When Pd₆RhCr (space group P4/mmm, tetragonal) is calculated with LDA (remark: doubtful), the density of states within about 0.4 eV of the Fermi level is 1.487 states/eV per atom and the largest spin moment on one atom is 2.563 μB.
When La8Sb3As2S3 (space group C2/m) (+1% uniaxial strain along [001]) is calculated with TM, the density of states within about 0.4 eV of the Fermi level is 0.381 states/eV per atom.
When Sn₃V₂Se₁₀ (space group P-3m1, trigonal) (at 8 GPa) is calculated with rVV10, the density of states within about 0.4 eV of the Fermi level is 0.435 states/eV per atom, the spin polarisation near the Fermi level is 62.96 % and the largest spin moment on one atom is 1.361 μB.
We ran LDA on ordered NbS₀.₅Se₀.₅Te (space group P3m1, trigonal) (P3m1 order with 4% unlike pairs) and found that its density of states within about 0.4 eV of the Fermi level is 0.815 states/eV per atom.
When Ti2MoWAg6Al6 (space group Fmmm) (-1.2% uniaxial strain along [010]) is calculated with r²SCAN, the density of states within about 0.4 eV of the Fermi level is 0.655 states/eV per atom, the energy relative to the unstrained cell is 0.787 meV/atom and the uniaxial stress, positive in tension is -1.393 GPa.
We ran LDA on ordered PtS₀.₇₅Se₀.₇₅Te₀.₅ (space group Cm, monoclinic) and found that its density of states within about 0.4 eV of the Fermi level is 0.330 states/eV per atom.
When MoTaTi₂C₃ (space group P-1, triclinic) is calculated with HSE06, the density of states within about 0.4 eV of the Fermi level is 0.324 states/eV per atom.
We ran HSE12s on MnNi2 (space group P21/m) (+3% uniaxial strain along [100]) (remark: doubtful: the cells may be in different spin or electronic states, so their differences needn't come from the stated change) and found that its density of states within about 0.4 eV of the Fermi level is 0.273 states/eV per atom, its spin polarisation near the Fermi level is -8.27 % and its largest spin moment on one atom is 4.316 μB.
We ran r²SCAN on U₄Te₃O₄ (space group I4/mmm, tetragonal) (+4.5% uniaxial strain along [001]) (remark: doubtful) and found that its density of states within about 0.4 eV of the Fermi level is 0.929 states/eV per atom and its spin polarisation near the Fermi level is 99.14 %.
When Fe4MnRuPt4Ni2 (space group P4mm) is calculated with PBEsol, the density of states within about 0.4 eV of the Fermi level is 1.035 states/eV per atom, the spin polarisation near the Fermi level is -21.61 % and the largest spin moment on one atom is 3.341 μB.
We ran PBEsol+SOC on PuIn3 (space group Pm-3m) and found that its density of states within about 0.4 eV of the Fermi level is 1.340 states/eV per atom, its largest spin moment on one atom is 4.935 μB and its largest orbital moment on one atom, in size is 2.314 μB.
We ran r²SCAN on SnGa₅Ba₅ (space group P-6m2, hexagonal) (+3.6% biaxial strain in the (0001) plane) and found that its density of states within about 0.4 eV of the Fermi level is 0.356 states/eV per atom and its mean in-plane stress, positive in tension is 0.840 GPa.